At the r²SCAN+SOC level, CdPbC4N4S4 (C2) (remark: doubtful: it relaxed to a cell whose proportions differ from the given one's by over 8%) shows a formation energy of 0.06 eV per atom.

According to LDA, cubic ScY3O (Pm-3m) has a formation energy of -1.31 eV per atom.

At the MACE-MPA-0 (machine-learned potential) level, orthorhombic Rh5Ru (Cmmm) shows a formation energy of 0.01 eV per atom.

At the SOGGA11 level, ZrTi2Co6Ge3 (Immm) shows a formation energy of -0.51 eV per atom.

According to HSE06, Zr2AuZn (P4mm) (remark: doubtful: it includes the strain energy of another functional's geometry) has a formation energy of -0.38 eV per atom.

At the HSE06 level, trigonal InSnAu2Sb (P3m1) (remark: doubtful: it relaxed to a cell whose proportions differ from the given one's by over 8%) shows a formation energy of -0.06 eV per atom.

At the r²SCAN level, trigonal ordered HfTa0.5Nb0.5N2 (P3m1) shows a formation energy of -1.54 eV per atom.

According to PET-OMAD-S+D3(BJ) (machine-learned potential), rhombohedral ordered Mg0.5Zn0.5S (R3m) has a formation energy of -1.17 eV per atom.

At the r²SCAN+D4 level, monoclinic ordered HgSe0.5S0.25Te0.25 (Pm) (remark: doubtful: it includes the strain energy of another functional's geometry) shows a formation energy of -0.19 eV per atom.

At the LDA level, rhombohedral Ga2ZnCa (R-3m) shows a formation energy of -0.38 eV per atom.

At the WC level, tetragonal AlFe2 (I4/mcm) (remark: doubtful: it includes the strain energy of another functional's geometry) shows a formation energy of 0.09 eV per atom.

At the SCAN+rVV10 level, LaAgCuZn3 (P-6m2) (remark: doubtful: it includes the strain energy of another functional's geometry) shows a formation energy of -0.30 eV per atom.